Simulation summary

[TASK on r2SCAN geometries] MgZnO2 (Pmc21) with Mo on 3.12% of the Zn sites (6.6×10²⁰ cm⁻³), ordered alloy, periodic array of neutral dopants, at the undoped r2SCAN lattice, site symmetry 1, no spin-orbit coupling (remark: not checked against measurements; another form is close in energy, and other methods may prefer it; its carriers are neither clearly free nor bound): first moment of the lowest majority-spin Mo d conduction-band level above the VBM = 4.23 eV, Ed,min − EV for the lowest majority-spin Mo d level in the conduction band = 4.18 eV, E_top − E_VBM of the lowest majority-spin Mo d resonance in the conduction band = 4.27 eV, filling fraction of the lowest majority-spin Mo d level resonant with the conduction band = 42 %, share on Mo of the lowest majority-spin Mo d level in the conduction band = 63 %